Within r2SCAN, an In atom (bonded to 6 O; 3.53 Å from the defect) at an O vacancy (charge 0; the missing O was bonded to 1 In, 1 Ga and 1 Zn; nearest metals In at 1.3 Å, Ga at 1.7 Å, Zn at 3.2 Å, In at 3.4 Å and Zn at 3.5 Å) in amorphous In-Ga-Zn oxide (In:Ga:Zn = 1:2:1) (remark: such values missed their lab check, which had only other elements; a learned potential made the glass; includes a lasting rearrangement of the glass) is found to have a ¹¹⁵In quadrupolar coupling constant C_Q of 225 MHz and an electric field gradient asymmetry parameter of 0.43.